Compound & Symmetry & Case & Functional & Volume [Å³/atom] \\
\hline
PbCdSnTe3 & P3m1 & +2.4% biaxial strain in the (0001) plane & PBEsol & 31.0 \\